First-principles data

crystal	space group	functional	calculated electronic band gap [eV]
W4O4(PO4)5	Cc, no. 9	HSE06	1.29